Si(100)-(2×1):H (one H per dimer atom), reaction Si-H* + Si2Cl6 → Si-Cl* + SiH(SiCl3)Cl2 (ligand's swap with surface hydrogen; SiCl3 = trichlorosilyl), simulation box cross-sectional area: 1.18 nm2
functional: RPBE//r2SCAN+rVV10
remark: not checked against measurements
reactant Ead (negative for exothermic adsorption): 0.56 eV
reaction energy from separated reactants to separated products: 0.03 eV
ΔE (separated reactants → adsorbed products, before desorption): 0.31 eV
E_des of the gas-phase product: -0.27 eV

α-cristobalite SiO2(101) with 4.9 single Si-OH groups per nm², reaction O-HfCl2(OH)* + H2O → O-HfCl(OH)2* + HCl (co-reactant's ligand exchange; following O-H* + HfCl4 → O-HfCl3* + HCl and then O-HfCl3* + H2O → O-HfCl2(OH)* + HCl; the grafted Hf is bonded to one O and one OH of the surface), slab model with a 1.63 nm² lateral cell
functional: rev-vdW-DF2//r2SCAN+rVV10
remark: not checked against measurements
pre-reaction adsorption energy, negative when bound: -0.84 eV
reaction energy from separated reactants to separated products: 0.27 eV
reaction energy ΔE, separated reactants → adsorbed products (before desorption): -0.05 eV
desorption energy of the gas-phase product: 0.32 eV

otherwise H-covered Si(001)-2×1, with its top two layers of Ge, reaction B2H6(g) → BH3* + BH3(g) (dissociative adsorption) at the two atoms of one dimer (bare Ge and bare Ge), 2.36 nm² cell
functional: HSE06-D3(BJ)//r2SCAN+rVV10
remark: not checked against measurements
pre-reaction adsorption energy, negative when bound: -0.43 eV
reaction energy from separated reactants to separated products: 0.67 eV